RPBE//rev-vdW-DF2 run on reaction MoBr4* + SiI3* → MoBr3* + SiBrI3* on the Si-terminated Mo3Si(110) surface (remark: this method puts whole depositions too far uphill) finished: surface reaction energy ΔE, each adsorbate in its own cell = -0.04 eV
rev-vdW-DF2//r2SCAN+rVV10 run on methylated amorphous SiO2 (a model of SiOCH), with 2.8 Si-CH3 and 1.4 OH per nm², reaction OH* + OctPO3H2 → C8H18O3P* + H2O (OctPO3H2 = octylphosphonic acid), 2.90 nm² cell (remark: not checked against measurements; one patch of a glass that a learned potential made; the slab may have a lower form) finished: reaction energy with the products still adsorbed, referenced to the separated reactants = -0.87 eV, reaction energy including product desorption, relative to the separated reactants = -0.42 eV, E_des of the gaseous product = 0.45 eV
optB88-vdW//rev-vdW-DF2 run on reaction Mo(N(CH3)2)3* → Mo(N(CH3)2)2* + N(CH3)2* on Si-terminated hexagonal MoSi2(10-11) (remark: this method puts whole depositions too far uphill) finished: surface reaction energy ΔE, each adsorbate in its own cell = -1.09 eV
rev-vdW-DF2 run on the reaction Al(CH3CH(CH2)CH3)Br* → Al(CH3CH(CH2)CH3)* + Br* on Al-terminated Al3Ta(110) (remark: this method puts whole depositions too far uphill) finished: surface reaction energy ΔE, each adsorbate in its own cell = 0.38 eV
optB88-vdW//rev-vdW-DF2 run on the reaction MoCl* + H* → Mo* + HCl* on Mo(110) (remark: this method puts whole depositions too far uphill) finished: surface reaction energy ΔE, each adsorbate in its own cell = 2.19 eV
r2SCAN+rVV10//rev-vdW-DF2 run on the reaction Zn(iPr-amd)(C2H5)* → Zn(C2H5)* + iPr-amd* on Cu(111), iPr-amd: N,N'-diisopropylacetamidinate (remark: this method puts whole depositions too far uphill) finished: surface reaction energy ΔE, each adsorbate in its own cell = -0.15 eV
rev-vdW-DF2//r2SCAN+rVV10 run on bare TiSi2(001) in the C54 phase, reaction Hf(NMe2)4 → C8H23HfN4* + H* (by C-H scission; Hf(NMe2)4 = tetrakis(dimethylamido)hafnium) at a full inhibitor layer of butanethiol (bound by BuSH → C4H9S* + H*; 5.1 per nm²), cell footprint 1.57 nm² (remark: not checked against measurements; a product has no bond to the surface, and might desorb; the slab has a lower form) finished: reaction energy with the products still adsorbed, referenced to the separated reactants = 1.46 eV
r2SCAN+rVV10 run on organosilicate glass (SiCOH) with CH2 as a quarter of its bridges (modelled as Si32C16O48H32), reaction Si-O + HBr → Si-Br + H-O of one molecule with one Si-O bond, at one 1.62 Å bond picked for a low product, with the attacked Si bonded to 4 O, and the leaving O to 2 Si at an angle of 131° to the bond (remark: this method missed its lab check on reaction energies; the glass is a bond-switching model) finished: net reaction energy E_rxn (reference: molecule in vacuum and empty glass matrix, negative values favorable) = -0.02 eV
r2SCAN+rVV10 run on phosphosilicate glass with one P to eight Si (modelled as Si32P4O74), reaction P=O + NH3 → P(NH2)-OH of one molecule with one P=O bond, mean over 3 typical bonds (remark: this method missed its lab check on reaction energies; the glass is a bond-switching model) finished: net reaction energy E_rxn (reference: molecule in vacuum and empty glass matrix, negative values favorable) = 0.58 eV
optB88-vdW//rev-vdW-DF2 run on CH2NCH* dissociation to CHNCH* + H* on the IrAl(110) surface exposing both Al and Ir (remark: not checked against measurements) finished: surface reaction energy ΔE, each adsorbate in its own cell = -0.27 eV
RPBE//rev-vdW-DF2 run on the reaction CCHCHC(C)CHC* → CCHCHCC* + CHC* on Rh(211) (remark: not checked against measurements) finished: surface reaction energy ΔE, each adsorbate in its own cell = -0.42 eV
rev-vdW-DF2 run on the reaction TiCl* + H* → Ti* + HCl* on Al-terminated γ-TiAl(110) (remark: this method puts whole depositions too far uphill) finished: surface reaction energy ΔE, each adsorbate in its own cell = 2.53 eV
r2SCAN+rVV10 run on (2×1)-reconstructed Si(100) carrying one Br on every dimer atom, etch step (*Si)SiBr3 + *Si-Br → *Si-*Si + SiBr4(g), where the two that stay were already bonded before the step (SiBr4 leaving, with a neighbour's Br; once the site has reacted with 2 HBr), simulation cell with a 1.18 nm² cross-section parallel to the surface (remark: this method missed its lab check on desorption; includes the strain of a crowded layer) finished: net reaction energy after product desorption = 0.54 eV, desorption energy of the volatile product = 0.56 eV
optB88-vdW//rev-vdW-DF2 run on the reaction CH2C* → CH2* + C* on Ru/Si-terminated CsCl-type RuSi(110) (remark: not checked against measurements) finished: surface reaction energy ΔE, each adsorbate in its own cell = 1.31 eV
RPBE//rev-vdW-DF2 run on surface reaction CH2CCH2* + O* ⟶ CH2CCH* + OH* on the Ir(111) slab (remark: not checked against measurements) finished: surface reaction energy ΔE, each adsorbate in its own cell = 0.10 eV
rev-vdW-DF2//r2SCAN+rVV10 run on amorphous Si3N4 with 4.3 NH2 and 4.3 NH per nm², reaction C2F3O2* + H* → CF3COOH at a full inhibitor layer of CF3COOH (bound by CF3COOH + NH2* → C2O2F3* + NH3; 3.4 per nm²), 1.16 nm² cell (remark: r2SCAN+rVV10 missed its lab check on layers' densities and losses; its edge-sharing tetrahedra may be unusually reactive; one patch of a glass that a learned potential made; the slab has a lower form) finished: reaction energy including product desorption = 3.49 eV
rev-vdW-DF2 run on the reaction Ta(HN(CH3)2)(N(CH3)2)(NH)* → Ta(N(CH3)2)(NH)* + HN(CH3)2* on N-terminated ε-TaN(10-11) (remark: this method puts whole depositions too far uphill) finished: surface reaction energy ΔE, each adsorbate in its own cell = -0.27 eV
RPBE//rev-vdW-DF2 run on reaction Co(Cp)* + O* → Co(cyclo[CCHCHCHCH])* + OH* on Co(0001) (remark: this method puts whole depositions too far uphill) finished: surface reaction energy ΔE, each adsorbate in its own cell = 1.08 eV
r2SCAN+rVV10 run on clean (10-10) face of AlN, reaction Ga (adatom) + Al (top layer) → Ga (top layer) + Al (adatom) (an adatom's exchange into the top layer), cell cross-section 1.23 nm² parallel to the surface (remark: not checked against measurements) finished: reaction energy = 1.70 eV, reaction energy to the product, at the best site found = 1.51 eV
RPBE//rev-vdW-DF2 run on CH3C(N)N* dissociation to CH3CN* + N* on the CoAl(110) surface exposing both Al and Co (remark: not checked against measurements) finished: surface reaction energy ΔE, each adsorbate in its own cell = -0.32 eV
rev-vdW-DF2//r2SCAN+rVV10 run on W (110), bare, reaction MoCl5 → MoCl4* + Cl* at a full inhibitor layer of 1,3-dimethylimidazol-2-ylidene (bound by IMe → C5H7N2* + ½ H2; 3.4 per nm²), cell footprint 1.48 nm² (remark: not checked against measurements; the inhibitors move aside, over an unknown barrier) finished: reaction energy with the products still adsorbed, referenced to the separated reactants = -3.09 eV
optB88-vdW//rev-vdW-DF2 run on the reaction Al(C2H5)2F* → Al(C2H5)F* + C2H5* on Al/Ni-terminated NiAl(110) (remark: this method puts whole depositions too far uphill) finished: surface reaction energy ΔE, each adsorbate in its own cell = 0.13 eV
RPBE//rev-vdW-DF2 run on SiH3F* dissociation to SiH2F* + H* on the CoSi(100) surface exposing both Co and Si (remark: not checked against measurements) finished: surface reaction energy ΔE, each adsorbate in its own cell = -0.25 eV
rev-vdW-DF2//r2SCAN+rVV10 run on Cu2O(100) with 5.6 bridging OH per 100 Å² (model for the native oxide on copper), reaction [C2H3O2]* + MoCl5 → Cl* + [C2H3O2]MoCl4* at a full inhibitor layer of acetic acid (bound by AcOH + OH* → C2H3O2* + H2O; 5.6 per nm²), cell footprint 1.43 nm² (remark: not checked against measurements) finished: reaction energy with the products still adsorbed, referenced to the separated reactants = -0.40 eV